DFT results

Na3In3HfS8 (R-3m) by r2SCAN -> electron DOS mass m_de 1.1 m0, effective density of states at the conduction band edge at 300 K 2.7e+19 cm⁻³, energy offset of the second conduction band from the first 0.00 eV, m_h 1.1 m0, m*_DOS,h 6.9 m0, effective density of states for holes at T = 300 K 4.6e+20 cm⁻³
C10H6Br2Cl2CuF2N2 (P2_1/c) by r2SCAN+rVV10 -> electron DOS mass m_de 17 m0, effective density of states at the conduction band edge at 300 K 1.8e+21 cm⁻³, energy separation to the next conduction band of the same spin 0.00 eV, separation between E_c↑ and E_c↓ 1.12 eV, m*_DOS,h 9.2 m0, effective density of states for holes at T = 300 K 7e+20 cm⁻³